Simulation summary

wurtzite ZnO, Mo$_{Zn}$ defect, charge +2, spin 1, about C3v symmetry, nucleus: Zn with 4 O at 1.92 to 2.13 Å, 3.05 Å from the atom with the most spin, mean of 3 alike by HSE06 (remark: the isotropic part lacks core polarization) -> isotropic ⁶⁷Zn hyperfine coupling a 9.76 MHz, axial ⁶⁷Zn hyperfine coupling b (A∥ = a + 2b) 0.24 MHz